Computed values

At the PBE level, bcc Fe (Im-3m) (started as Fmmm) shows a density of states within about 0.2 eV of the Fermi energy of 0.967 states/eV per atom, a Fermi velocity averaged over the Fermi surface of 3.972 10⁵ m/s, a DOS spin polarization near E_F of 45.55 %, a G_VRH of 83.16 GPa, a modulus of elasticity (Hill average) of 218.1 GPa and a maximum atom-resolved spin moment of 2.200 μ_B. As measured, Fe (Im-3m) has a shear modulus of 81.4 GPa (polycrystal, 293 K, soft), a Young's modulus of 211 GPa (bcc) and an ordered moment of 2.175 μB (α, for Fe, 300 K, spin moment).